At the PBEsol on HSE06 geometries level, Si on Zr's site in monoclinic ZrO2 (P21/c) (charge -1, spin 1/2, about C1 symmetry, nucleus: Zr with 7 O at 2.04 to 2.28 Å, 3.46 Å from the atom with the most spin) (remark: the isotropic part lacks core polarization) shows a ⁹¹Zr dipolar hyperfine term T (A∥ = a_iso + 2T) of -1.27 MHz.